{"compound": "In2Pt", "system": "film with its surfaces parallel to the (101) planes, slab thickness of about 11 Å", "method": "HSE12", "workfunction [eV]": 4.35}
{"compound": "CuGa2AsSe2", "space_group": "Cmc21", "system": "(010) surface, 6.8 Å film", "method": "HSEsol", "calculated bandgap energy [eV]": 1.83}
{"compound": "ThNAt", "space_group": "P4/nmm", "system": "sheet, 1 layer", "method": "rVV10", "electron effective mass m* [m0]": 0.59}
{"compound": "ZrSnSe4", "space_group": "P21/m", "system": "sheet, 2 layers", "method": "r2SCAN+rVV10", "electron affinity [eV]": 5.27}
{"compound": "Rh3Ir", "space_group": "Pm-3m, No. 221", "method": "HSE06", "density of states N(E) averaged over approximately EF ± 0.4 eV [states/eV per atom]": 0.882}
{"compound": "Ni3Ta(0001) slab", "space_group": "R-3m, No. 166", "system": "film thickness 19.2 Å", "method": "SCAN+rVV10", "remark": "doubtful: it includes the strain energy of another functional's geometry", "surface energy σ [J/m²]": 2.62}
{"compound": "LiMgCl2Br", "space_group": "P21/m", "system": "(010) surface, 9.4 Å film", "method": "r2SCAN", "electron affinity [eV]": 1.90}
{"compound": "Y4Ni2Si3Ge", "space_group": "Cm", "method": "PBEsol", "density of states N(E) averaged over approximately EF ± 0.4 eV [states/eV per atom]": 0.652, "mixing energy relative to Y2NiSi2 and Y2NiGe2 in the C2/m structure [meV atom⁻¹]": 5.458}